DFT results

According to PBEsol, NaLiIn₂Te₄ in I422 (remark: doubtful: the cell and its end members may not have kept one structure) has an energy of mixing ΔE_mix (reference states: NaInTe₂ and LiInTe₂, both in space group I4/mcm) of 2.507 meV per atom.